1. fluorinated (-111) surface of monoclinic HfO2 with 18.3 F atoms per nm², reaction Hf(NMe2)3* + F* → Hf vacancy + HfF(NMe2)3(g) at a top Hf atom (originally bonded to 6 F; already out on the surface, 6.3 Å from its lattice site), 1.31 nm² supercell with the surface rebuilt: ωB97M-V//r2SCAN+rVV10 (remark: not checked against measurements; the last uptake includes an O atom's return to its site; the surface has many rebuilt forms, and lower ones may exist; the surface is metastable, as it has a lower form) desorption energy of the etching product 2.88 eV
2. gaseous GeH(CH3)3: ωB97X-D3(BJ) electric dipole moment 0.56 D
3. elementary step Rh(CH2CHCH2)(CO)2* → Rh(CH2CHCH)(CO)2* + H* on the Rh-precovered (20.2 per nm²) Si-terminated RhSi(011) surface of MnP type, axes b < a < c, supercell area of 1.58 nm²: rev-vdW-DF2 (remark: this method missed its lab check on clean surfaces' barriers; the barrier may be too high, as the path starts above the reactants' lowest state; it binds differently on the clean surface) ΔΔE_TS (covered − clean, each vs. gas phase) -2.24 eV
4. cleavage of the Si–H bond in the Si(SiH3)3–H cluster model of silicon by F⁻ in aqueous solution, no additional explicit waters, 1 M etchant, associative pathway: B3LYP-D4/C-PCM (remark: this method missed its lab check; rough, as its top isn't a saddle; with so few waters the barrier may be far off) increase in Gibbs energy at 25 °C across the pair of points setting the barrier in ωB97M-V 99.7 kJ/mol
5. W(CH3)6* → W(CH2)(CH3)5* + H* on the Si-terminated tetragonal WSi2(112) surface with 3.2 N(CH3)2/nm² preadsorbed, supercell area of 1.24 nm²: harmonic transition-state theory on r2SCAN+rVV10//rev-vdW-DF2 (remark: the same calculation in rev-vdW-DF2 missed its lab check on clean surfaces' barriers; may be too fast, as any rise to the separated fragments isn't counted) base-10 logarithm of the forward reaction rate constant in s⁻¹ at 200 °C -2.0, base-10 logarithm of the forward reaction rate constant in s⁻¹ at 300 °C 0.6, base-10 logarithm of the forward reaction rate constant in s⁻¹ at 400 °C 2.5, log10 of the unblocked reaction probability per gas-surface encounter at 300 °C (no blocking by the layer) -10.9
6. amorphous mixed oxide of indium, gallium and zinc in the atomic proportions 3:2:1, O atom (bonded to 2 In and 2 Zn; 3.23 Å from the defect) at an O vacancy holding one H (charge -1; as H on metal; the missing O was bonded to 2 In, 1 Ga and 1 Zn; nearest metals Ga at 1.6 Å, In at 2.1 Å, In at 2.2 Å, Zn at 2.9 Å and Zn at 3.0 Å): HSE06 on r2SCAN geometries (remark: such values missed their lab check; a learned potential made the glass; it may ionize in a larger cell; metals trap two of the electrons, and in HSE06 such forms are almost never as stable as charge +1) ¹⁷O quadrupole coupling C_Q (eQV_zz/h) 2.77 MHz
7. the aqueous cleavage of the Ge-O bond of GeF3-OSi(OH)3 (a cluster model of a silicate of Ge) by water, 3 further explicit waters, in pure water, associative path: B3LYP-D4/C-PCM (remark: this method missed its lab check) increase in Gibbs energy at 25 °C across the pair of points setting the barrier in ωB97M-V 45.3 kJ/mol
8. C (space group Fd-3m, No. 227), substitutional boron neighboring substitutional oxygen, charge -2, spin 1/2, about C1 symmetry, nucleus: B with 1 O at 1.44 Å and 3 C at 1.57 to 1.61 Å, part of the defect, 2.77 Å from the atom with the most spin: DD-PBE0 on HSE06 geometries ¹¹B Fermi contact term A_iso -2.11 MHz, ¹¹B anisotropic hyperfine constant b (A∥ = a + 2b) 1.14 MHz, e²qQ/h for ¹¹B 1.61 MHz, local spin population from Voronoi analysis 0.000 electrons
9. the aqueous conversion of [Te(H2PO4)(OH)3] (seesaw, singlet, ligand bound by 1 phosphoryl O, protonated at phosphoryl O ×2) to [Te(H2PO4)(OH)3(H2O)2] (octahedral, singlet, ligand bound by 1 phosphoryl O, protonated at phosphoryl O ×2), balanced by liquid water; ligand, in any protonation state: phosphate: PBE0-D3(BJ)/SMD//B3LYP-D4 with no outer waters (remark: not checked against measurements) standard Gibbs energy difference (products − reactants) at 25 °C 17.3 kJ/mol
10. Si2N2O (space group Cmc2_1, No. 36), boron dopant on a silicon site neighboring an oxygen-on-nitrogen antisite, charge -1, spin 1/2, about C1 symmetry, nucleus: B with 1 O at 1.44 Å, 2 N at 1.54 Å and 1 Si at 2.27 Å, part of the defect and with the most spin: r2SCAN on HSE06 geometries (remark: this charge is never the stable one; in a test radical the isotropic part was over 25% off the all-electron value) ¹¹B Fermi contact term A_iso 157 MHz, ¹¹B anisotropic hyperfine constant b (A∥ = a + 2b) 33.9 MHz
11. the reactant complex of the gas-phase abstraction Ti(CH3)2Cp2 + Cl → Ti(CH2)(CH3)Cp2 + HCl, doublet: ωB97X-D3(BJ) S − S(separated reactants) at 298 K and 1 bar -111.9 J/(mol K), length of the additional C-Cl bond between the two reactants 2.83 Å, bond order (Mayer) of the additional C···Cl bonding interaction between the reactants 0.19, Hirshfeld charge of the first reactant fragment 0.27 e, integrated spin density on the atoms of reactant 1 0.56
12. amorphous mixed oxide of indium, gallium and zinc in the atomic proportions 3:1:2, O atom (neighbours In at 2.04 Å (which has 6 O), In at 2.08 Å (6 O), In at 2.19 Å (6 O)), quenched sample no. 7, free of defects, convolved with a 1 eV broadening function, energies calibrated on the observed peak of ZnO: r2SCAN with half a core hole (remark: not checked against measurements; a learned potential made the glass) X-ray absorption cross-section σ at O K-edge peak 1 of 2 1.19 Mb, σ_abs at O K-edge peak 2 of 2 0.91 Mb